Relaxed structures from a DFT study of Ni on Ga's site at the Ga core of the Frank partial of vacancy type in GaAs (F-43m)

They can include metastable forms and reference structures, such as a clean host or a free molecule. Learned potentials proposed many of the starting structures, and made any amorphous part.

The defect in the dipole's cell (As308Ga307Ni, net moment 1 μB), relaxed in r2SCAN:
616
Lattice="21.3215 -21.2769 -1.8854 20.0624 21.2769 1.9412 0 0 16.0337" pbc="T T T"
Ga 28.502 -7.611 -0.054
As 23.959 -11.88 0.042
Ga 26.276 -11.052 0.011
As 26.264 -8.589 0.013
Ga 21.696 -7.75 0.043
As 33.018 -7.383 0.02
Ga 7.862 -6.652 0.044
As 21.716 -5.307 0.043
As 28.487 -5.178 0.003
Ga 24.016 -4.531 0.021
As 7.914 -4.181 0.031
Ga 30.711 -4.237 -0.008
Ga 10.278 -3.626 -0.034
Ga 3.356 -2.966 0.03
As 24.166 -2.104 0.013
Ga 26.472 -1.25 -0.048
As 3.506 -0.481 0.041
As 19.117 -18.332 0.096
Ga 21.501 -17.58 0.095
As 21.584 -15.117 0.071
Ga 23.939 -14.344 0.054
Ga 16.957 -14.085 0.08
As 17.003 -11.624 0.07
Ga 19.347 -10.942 0.062
Ga 12.425 -10.408 0.079
As 19.376 -8.493 0.057
As 12.441 -7.953 0.089
Ga 14.809 -7.391 0.057
Ga 35.261 -6.2 0.078
As 14.847 -4.96 0.058
Ga 17.193 -4.327 0.062
As 35.272 -3.678 0.078
Ga 37.65 -2.833 0.054
As 17.253 -1.908 0.087
Ga 19.572 -1.177 0.068
Ga 12.704 -0.599 0.092
As 37.75 -0.34 0.05
As 30.584 0.324 0.158
Ga 14.957 2.122 0.211
As 12.603 1.734 0.868
Ga 30.081 -1.529 1.771
Ga 9.468 7.55 1.777
As 7.355 6.168 1.933
As 14.087 7.663 1.922
As 9.515 10.014 1.87
As 16.3 11.033 1.946
Ga 11.653 11.343 1.913
Ga 27.441 -14.33 2.03
As 27.42 -11.837 2.034
Ga 29.621 -10.728 2.007
As 22.819 -8.603 2.047
As 29.58 -8.275 2.025
Ga 25.123 -7.796 2.034
Ga 31.745 -7.212 2.047
As 25.121 -5.358 2.027
As 4.506 -3.847 2.032
As 31.688 -3.491 2.034
Ga 6.895 -3.178 2.033
Ga 34.057 -2.658 1.999
As 27.62 -2.083 1.994
Ga 23.048 -1.268 2.033
As 7.177 -0.664 2.021
Ga 4.82 0.306 2.019
As 23.006 1.162 2.042
Ga 25.32 1.922 2.039
As 4.971 2.808 2.009
Ga 7.378 3.591 2.014
Ga 34.577 4.064 2.038
As 25.321 4.334 2.024
As 18.539 4.522 2.038
Ga 27.675 4.883 2.028
Ga 20.832 5.293 2.023
As 34.667 6.542 2.019
As 27.731 7.326 2.01
As 20.846 7.735 1.989
Ga 30.101 7.855 2.016
Ga 23.164 8.465 1.996
Ga 16.336 8.588 1.959
As 30.12 10.313 2.003
As 23.186 10.911 1.981
Ga 25.528 11.585 1.99
Ga 18.611 11.865 1.962
As 25.56 14.036 1.977
As 18.632 14.322 1.952
Ga 20.976 15.099 1.964
As 21.046 17.559 1.958
As 22.682 -18.415 2.104
Ga 17.958 -17.474 2.105
As 25.105 -15.168 2.064
As 18.069 -15 2.085
Ga 20.426 -14.276 2.078
As 20.472 -11.816 2.066
As 13.544 -11.335 2.074
Ga 22.804 -11.056 2.052
Ga 15.896 -10.713 2.075
As 15.919 -8.263 2.073
As 8.955 -7.577 2.056
Ga 18.266 -7.619 2.064
Ga 11.304 -6.97 2.064
As 18.3 -5.183 2.066
As 11.323 -4.486 2.068
Ga 20.616 -4.452 2.052
Ga 27.381 -4.486 2.074
Ga 13.732 -4.117 2.063
As 20.723 -2.018 2.054
As 13.709 -1.722 2.071
Ga 16.087 -1.075 2.075
As 34.145 -0.133 2.051
Ga 38.978 0.466 2.057
Ga 31.907 1.132 2.066
As 16.26 1.318 2.086
Ga 18.531 2.091 2.057
As 32.191 3.569 2.05
Ga 13.994 5.266 2.123
As 11.571 4.741 2.534
As 12.748 1.496 3.382
As 10.845 6.879 3.658
Ni 29.085 -1.385 3.927
Ga 12.886 8.287 3.9
As 12.877 10.731 3.916
Ga 15.125 11.782 3.947
As 15.14 14.264 3.938
As 17.501 17.609 3.948
As 19.986 20.875 3.949
Ga 26.256 -11.054 4.049
As 26.251 -8.595 4.048
As 12.444 -7.941 4.045
As 33.04 -7.404 4.041
Ga 35.259 -6.182 4.012
As 28.565 -5.173 4.043
As 35.226 -3.659 3.994
Ga 3.356 -2.97 4.028
Ga 19.574 -1.171 4.042
As 3.51 -0.485 4
As 30.62 0.336 4.028
Ga 1.174 0.389 3.998
Ga 21.875 2.004 4.045
Ga 15.046 2.113 4.023
As 8.557 2.602 4.043
Ga 3.747 3.635 3.995
As 28.759 4.042 4.045
As 21.923 4.441 4.032
Ga 24.234 5.171 4.039
Ga 17.435 5.346 4.041
As 31.208 6.946 4.035
Ga 33.574 7.483 4.028
As 24.276 7.604 4
As 17.437 7.781 3.982
Ga 26.619 8.249 3.992
Ga 19.738 8.58 3.994
As 26.642 10.687 3.989
As 19.746 11.03 3.972
Ga 29.013 11.239 4.005
Ga 22.076 11.786 3.982
As 22.117 14.244 3.971
Ga 24.473 14.955 3.983
Ga 17.467 15.141 3.951
Ga 19.875 18.399 3.957
As 19.117 -18.341 4.11
Ga 21.5 -17.587 4.111
As 21.579 -15.124 4.086
Ga 23.932 -14.352 4.075
Ga 16.941 -14.106 4.087
As 23.947 -11.888 4.062
As 16.996 -11.641 4.076
Ga 19.341 -10.95 4.071
Ga 12.431 -10.396 4.063
As 19.374 -8.5 4.066
Ga 21.696 -7.755 4.057
Ga 28.464 -7.567 4.074
Ga 14.808 -7.371 4.083
Ga 7.855 -6.649 4.061
As 21.717 -5.311 4.055
As 14.838 -4.934 4.09
Ga 24.023 -4.547 4.05
Ga 17.19 -4.324 4.07
As 7.899 -4.174 4.063
Ga 37.616 -2.832 4.051
As 24.161 -2.117 4.051
As 17.254 -1.905 4.056
Ga 26.452 -1.258 4.065
Ga 12.708 -0.791 4.128
As 37.741 -0.339 4.06
Ga 8.251 0.1 4.146
Ga 35.417 0.572 4.064
As 26.424 1.126 4.053
As 19.57 1.26 4.085
As 35.644 3.087 4.055
As 15.171 4.508 4.082
Ga 31.128 4.495 4.071
Ga 10.267 -3.651 4.174
Ga 30.295 -3.381 4.233
Ga 11.03 3.085 4.247
As 10.354 -1.231 4.812
Ga 28.694 1.714 4.785
Ga 9.556 7.309 5.783
As 9.583 9.865 5.824
As 7.344 6.132 5.897
As 13.989 7.534 5.93
Ga 11.657 11.32 5.914
Ga 27.49 -14.324 6.044
As 27.48 -11.817 6.032
Ga 29.704 -10.68 5.952
As 29.762 -8.199 6.005
Ga 31.814 -6.693 6.019
Ga 27.412 -4.396 6.038
As 31.845 -4.169 5.999
As 4.469 -3.863 6.041
Ga 34.063 -2.91 6.045
Ga 22.987 -1.276 6.039
Ga 4.671 0.328 6.03
As 22.96 1.154 6.045
Ga 25.245 1.894 6.043
As 4.955 2.81 5.999
As 32.158 3.387 6.039
Ga 7.378 3.585 6.016
As 25.35 4.323 6.028
Ga 27.689 5.011 6.018
Ga 20.817 5.282 6.037
As 34.646 6.512 6.036
As 27.717 7.417 6.013
As 20.859 7.727 5.995
Ga 30.105 7.878 6.032
Ga 16.248 8.52 5.974
Ga 23.174 8.465 6.003
As 30.127 10.33 6.016
As 23.188 10.909 5.989
As 16.275 10.987 5.954
Ga 25.535 11.565 6
Ga 18.59 11.843 5.969
As 25.56 14.021 5.991
As 18.619 14.307 5.959
Ga 20.967 15.09 5.97
As 21.043 17.553 5.961
As 22.697 -18.412 6.117
Ga 17.938 -17.489 6.109
As 25.135 -15.158 6.074
As 18.057 -15.011 6.094
Ga 20.415 -14.28 6.087
As 20.467 -11.818 6.077
As 13.529 -11.321 6.081
Ga 22.799 -11.049 6.066
Ga 15.889 -10.732 6.08
As 22.823 -8.593 6.063
As 15.917 -8.288 6.075
Ga 25.126 -7.77 6.056
As 8.967 -7.585 6.064
Ga 18.259 -7.628 6.071
Ga 11.352 -7.099 6.077
As 25.151 -5.324 6.055
As 18.288 -5.194 6.071
As 11.409 -4.671 6.082
Ga 20.603 -4.461 6.058
Ga 13.743 -4.014 6.096
Ga 6.836 -3.178 6.063
As 20.668 -2.028 6.055
As 27.82 -1.979 6.071
As 13.856 -1.569 6.135
Ga 16.205 -1.033 6.075
As 6.927 -0.647 6.082
As 34.167 -0.316 6.055
Ga 38.982 0.455 6.067
Ga 31.946 0.829 6.051
As 16.061 1.37 6.128
Ga 18.397 2.106 6.074
Ga 34.523 4.026 6.053
As 18.512 4.534 6.064
Ga 13.897 5.081 6.066
As 12.112 3.433 6.378
As 10.386 -1.195 7.339
Ga 28.64 1.781 7.267
As 10.707 6.853 7.837
Ga 12.819 8.211 7.922
As 12.859 10.683 7.919
Ga 15.096 11.784 7.937
As 15.106 14.276 7.918
As 17.491 17.606 7.94
Ga 26.28 -11.048 8.041
As 26.284 -8.593 8.044
Ga 28.527 -7.616 8.025
As 33.042 -7.42 8.001
As 28.535 -5.215 8.03
As 7.914 -4.181 8.047
As 35.28 -3.721 8.048
Ga 10.277 -3.625 7.983
Ga 3.353 -2.968 8.044
As 24.094 -2.115 8.049
Ga 26.376 -1.267 7.996
Ga 8.338 0.195 7.961
Ga 1.173 0.391 8.037
As 26.415 1.122 8.031
As 19.575 1.256 8.047
As 8.589 2.809 8.043
Ga 3.773 3.643 8.005
As 28.743 4.081 8.016
As 21.929 4.44 8.037
Ga 31.128 4.451 8.03
Ga 24.237 5.172 8.017
As 31.209 6.916 8.028
Ga 33.564 7.49 8.033
As 24.272 7.604 8.015
As 17.444 7.782 7.976
Ga 26.618 8.238 8.036
Ga 19.743 8.577 7.988
As 26.639 10.678 8.015
As 19.744 11.027 7.976
Ga 29.007 11.234 8.019
Ga 22.072 11.781 7.989
As 22.106 14.237 7.979
Ga 24.458 14.942 7.988
Ga 17.444 15.136 7.95
Ga 19.873 18.399 7.959
As 20.009 20.875 7.959
As 19.112 -18.344 8.113
Ga 21.497 -17.584 8.112
As 21.582 -15.121 8.089
Ga 23.938 -14.344 8.074
Ga 16.938 -14.106 8.097
As 23.963 -11.882 8.062
As 16.992 -11.641 8.088
Ga 19.336 -10.953 8.08
Ga 12.421 -10.412 8.097
As 19.366 -8.504 8.076
As 12.438 -7.956 8.106
Ga 21.685 -7.757 8.066
Ga 14.805 -7.395 8.074
Ga 7.86 -6.651 8.062
Ga 35.256 -6.239 8.052
As 21.703 -5.315 8.064
As 14.843 -4.963 8.074
Ga 24.002 -4.543 8.052
Ga 17.189 -4.329 8.077
Ga 30.577 -3.861 8.065
Ga 37.641 -2.845 8.065
As 17.238 -1.91 8.094
Ga 29.522 -1.713 8.051
Ga 19.552 -1.175 8.067
Ga 12.706 -0.599 8.107
As 3.505 -0.482 8.059
As 37.729 -0.351 8.07
As 30.557 0.465 8.062
Ga 35.381 0.517 8.072
Ga 21.88 2.004 8.051
As 35.623 3.046 8.051
As 15.112 4.525 8.11
Ga 17.391 5.349 8.074
Ga 14.959 2.119 8.228
Ga 10.733 4.341 8.159
As 12.604 1.733 8.884
Ga 9.47 7.558 9.794
As 7.36 6.172 9.949
As 14.084 7.667 9.928
As 9.531 10.018 9.88
Ga 11.661 11.361 9.906
Ga 27.459 -14.302 10.045
As 27.47 -11.802 10.048
Ga 29.682 -10.64 10.019
As 29.767 -8.182 10.031
Ga 25.139 -7.768 10.044
Ga 31.891 -6.785 10.035
As 25.155 -5.321 10.047
Ga 27.415 -4.378 10.019
As 31.922 -4.288 10.048
As 4.503 -3.848 10.047
Ga 6.893 -3.178 10.049
As 27.716 -1.952 10.039
Ga 22.961 -1.256 10.037
As 7.178 -0.664 10.038
Ga 4.822 0.307 10.036
As 4.974 2.809 10.025
Ga 7.379 3.595 10.031
As 25.309 4.336 10.042
Ga 27.66 4.881 10.05
Ga 20.832 5.294 10.04
As 34.646 6.51 10.036
As 27.73 7.322 10.031
As 20.845 7.735 10.008
Ga 30.104 7.836 10.037
Ga 23.163 8.465 10.015
Ga 16.331 8.595 9.969
As 30.12 10.299 10.022
As 23.184 10.911 10
As 16.291 11.04 9.951
Ga 25.528 11.58 10.008
Ga 18.604 11.867 9.973
As 25.559 14.033 9.996
As 18.621 14.323 9.96
Ga 20.968 15.097 9.978
As 21.041 17.557 9.969
As 22.687 -18.412 10.118
Ga 17.941 -17.491 10.115
As 25.119 -15.156 10.08
As 18.06 -15.014 10.1
Ga 20.421 -14.281 10.094
As 20.472 -11.818 10.082
As 13.536 -11.347 10.089
Ga 22.807 -11.049 10.067
Ga 15.887 -10.723 10.09
As 22.831 -8.593 10.063
As 15.91 -8.273 10.089
As 8.953 -7.579 10.072
Ga 18.255 -7.626 10.08
Ga 11.302 -6.971 10.08
As 18.287 -5.19 10.083
As 11.322 -4.486 10.084
Ga 20.601 -4.458 10.069
Ga 13.731 -4.118 10.08
Ga 34.071 -2.922 10.054
As 20.662 -2.022 10.062
As 13.708 -1.722 10.088
Ga 16.085 -1.074 10.092
As 34.087 -0.308 10.065
Ga 38.967 0.454 10.071
Ga 31.881 0.964 10.077
As 23.003 1.17 10.057
As 16.26 1.32 10.105
Ga 25.327 1.926 10.054
Ga 18.53 2.091 10.074
As 32.158 3.45 10.06
Ga 34.537 4.022 10.051
As 18.539 4.524 10.057
Ga 13.994 5.269 10.134
As 11.572 4.742 10.548
As 12.749 1.496 11.4
As 10.848 6.88 11.672
Ga 12.886 8.292 11.909
As 12.875 10.73 11.918
As 15.133 14.26 11.945
Ga 26.266 -11.052 12.048
As 26.27 -8.595 12.047
Ga 28.5 -7.605 12.008
As 33.08 -7.472 12.037
As 28.513 -5.216 12.017
Ga 24.006 -4.548 12.048
Ga 30.532 -3.856 11.988
Ga 3.356 -2.971 12.044
As 24.047 -2.121 12.034
As 3.512 -0.486 12.015
Ga 1.177 0.391 12.011
Ga 15.044 2.118 12.041
Ga 3.754 3.643 12.01
As 31.207 6.9 12.05
Ga 33.564 7.469 12.041
As 24.274 7.604 12.02
As 17.43 7.789 11.998
Ga 26.619 8.241 12.016
Ga 19.733 8.582 12.012
As 26.642 10.681 12.008
As 19.738 11.033 11.988
Ga 29.012 11.236 12.018
Ga 15.12 11.782 11.959
Ga 22.069 11.787 11.999
As 22.109 14.245 11.987
Ga 24.467 14.953 11.999
Ga 17.458 15.131 11.966
As 17.506 17.599 11.957
Ga 19.876 18.395 11.971
As 19.981 20.872 11.967
As 19.12 -18.339 12.12
Ga 21.503 -17.585 12.122
As 21.582 -15.122 12.1
Ga 23.936 -14.349 12.086
Ga 16.936 -14.113 12.101
As 23.955 -11.885 12.073
As 16.991 -11.648 12.091
Ga 19.336 -10.955 12.085
Ga 12.429 -10.4 12.078
As 19.366 -8.506 12.08
As 12.441 -7.944 12.061
Ga 21.686 -7.761 12.065
Ga 14.804 -7.373 12.099
Ga 7.854 -6.648 12.075
Ga 35.276 -6.248 12.068
As 21.706 -5.32 12.069
As 14.835 -4.936 12.107
Ga 17.185 -4.325 12.088
As 7.899 -4.174 12.079
As 35.297 -3.726 12.054
Ga 37.655 -2.843 12.074
As 17.243 -1.906 12.08
Ga 29.504 -1.706 12.121
Ga 26.315 -1.295 12.053
Ga 19.558 -1.17 12.068
Ga 12.712 -0.791 12.148
As 37.728 -0.349 12.074
As 30.576 0.45 12.111
Ga 35.378 0.52 12.054
As 26.419 1.099 12.064
As 19.569 1.261 12.104
Ga 21.875 2.005 12.063
As 8.558 2.603 12.059
As 35.622 3.048 12.059
As 28.74 4.052 12.083
As 21.921 4.441 12.053
Ga 31.123 4.43 12.088
As 15.167 4.516 12.099
Ga 24.233 5.171 12.062
Ga 17.433 5.352 12.058
Ga 10.267 -3.65 12.191
Ga 8.253 0.1 12.162
Ga 11.03 3.086 12.262
As 10.356 -1.231 12.83
Ga 28.639 1.757 12.87
Ga 9.559 7.313 13.798
As 9.595 9.864 13.839
As 7.349 6.135 13.912
Ga 11.674 11.307 13.93
As 27.479 -11.82 14.041
Ga 29.704 -10.694 13.962
As 29.757 -8.208 13.991
Ga 25.126 -7.772 14.044
Ga 31.847 -6.786 13.993
Ga 27.398 -4.372 13.982
As 31.927 -4.236 13.979
As 27.695 -1.975 13.95
Ga 4.673 0.329 14.045
Ga 25.249 1.884 14.049
As 4.956 2.812 14.014
Ga 7.379 3.587 14.031
As 25.35 4.316 14.05
As 34.64 6.501 14.046
As 27.717 7.41 14.041
As 13.982 7.547 13.951
As 20.856 7.728 14.012
Ga 30.104 7.87 14.036
Ga 16.243 8.527 13.995
Ga 23.172 8.465 14.021
As 30.126 10.324 14.025
As 23.185 10.909 14.005
As 16.265 10.994 13.977
Ga 25.532 11.565 14.015
Ga 18.583 11.844 13.99
As 25.558 14.022 14.006
As 18.61 14.307 13.98
Ga 20.961 15.089 13.989
As 21.043 17.552 13.977
As 22.698 -18.41 14.132
Ga 17.957 -17.472 14.12
As 25.135 -15.157 14.087
As 18.067 -14.998 14.109
Ga 20.423 -14.273 14.101
Ga 27.491 -14.328 14.058
As 20.471 -11.812 14.09
As 13.532 -11.318 14.096
Ga 22.803 -11.047 14.075
Ga 15.891 -10.73 14.095
As 22.823 -8.592 14.069
As 15.917 -8.286 14.09
As 8.968 -7.584 14.078
Ga 18.26 -7.627 14.086
Ga 11.352 -7.099 14.093
As 25.151 -5.328 14.055
As 18.288 -5.194 14.088
As 11.409 -4.671 14.098
Ga 20.602 -4.462 14.074
Ga 13.744 -4.014 14.115
As 4.469 -3.862 14.058
Ga 6.836 -3.178 14.08
Ga 34.136 -2.908 14.07
As 20.661 -2.029 14.081
Ga 22.978 -1.276 14.067
Ga 16.208 -1.032 14.102
As 6.928 -0.647 14.098
As 34.184 -0.325 14.09
Ga 38.986 0.458 14.075
Ga 31.951 0.779 14.142
As 22.96 1.153 14.065
As 16.06 1.373 14.147
Ga 18.396 2.107 14.093
As 32.151 3.354 14.094
Ga 34.516 4.012 14.06
As 18.51 4.536 14.082
Ga 27.69 5.002 14.068
Ga 13.894 5.092 14.085
Ga 20.816 5.283 14.057
As 13.858 -1.569 14.157
As 12.113 3.439 14.392
As 10.385 -1.196 15.357
Ga 28.675 1.702 15.361
As 10.707 6.853 15.855
Ga 8.337 0.194 15.978
Ga 3.773 3.643 16.02
As 28.761 4.04 16.05
Ga 24.239 5.168 16.037
As 31.208 6.939 16.039
Ga 33.568 7.493 16.044
As 24.273 7.602 16.031
As 17.443 7.783 15.993
Ga 12.818 8.211 15.957
Ga 19.741 8.578 16.006
As 12.857 10.685 15.954
As 26.638 10.682 16.031
As 19.743 11.028 15.994
Ga 29.007 11.235 16.029
Ga 15.098 11.777 15.978
Ga 22.071 11.782 16.006
As 22.106 14.238 15.995
As 15.111 14.268 15.985
Ga 24.458 14.944 16.003
Ga 17.45 15.134 15.985
As 17.506 17.604 15.973
Ga 19.884 18.399 15.981
As 20.012 20.876 15.971
Ga 1.174 0.394 16.052
Ga 35.428 0.574 16.083
As 26.415 1.126 16.054
As 19.578 1.255 16.066
Ga 21.882 2.002 16.07
As 8.589 2.809 16.059
As 35.645 3.084 16.058
As 21.93 4.438 16.056
As 15.109 4.528 16.127
Ga 31.131 4.485 16.051
Ga 17.389 5.35 16.091
Ga 26.616 8.244 16.055
Ga 10.733 4.339 16.177
